Calculated properties

thermal ALD of NiSi on Ni/Si-terminated NiSi(111) from NiCp2, then Si2Cl6, then H2, doses: 10 Pa for 2 s then 100 Pa for 10 s then 100 Pa for 10 s, with 5 s purges / a mean-field microkinetic model on RPBE//rev-vdW-DF2 (worse than guessing on published processes) (remark: this model missed its lab check; the model has no sink for the precursor's carbon, so any that stays limits growth; no growth of NiSi; that may be false, as this functional puts deposition too far uphill) / net growth per cycle (GPC) of Ni at 100 °C 0.00 atoms/nm² / net growth per cycle (GPC) of Si at 100 °C 0.00 atoms/nm² / net growth per cycle (GPC) of Ni at 200 °C 0.00 atoms/nm² / net growth per cycle (GPC) of Si at 200 °C 0.00 atoms/nm² / net growth per cycle (GPC) of Ni at 300 °C 0.00 atoms/nm² / net growth per cycle (GPC) of Si at 300 °C 0.00 atoms/nm²
clean Mo(110) vs. amorphous Ta2O5 with 4.7 OH/nm², initial uptake of Mo(CO)6 with no inhibitor, precursor at 10 Pa / transition-state theory on r²SCAN+rVV10 (no better than guessing on published processes) (remark: this method missed its lab check on sticking probabilities; first steps on ideal surfaces, not a film's selectivity; one patch of a glass that a learned potential made; the slab has a lower form; this approach missed its lab check on selectivity; uptake on Mo(110) may be too high) / log10(R_Mo(110)/R_Ta2O5) for uptake at 150 °C 10.3 / log10(R_Mo(110)/R_Ta2O5) for uptake at 250 °C 9.2 / log10(R_Mo(110)/R_Ta2O5) for uptake at 350 °C 8.4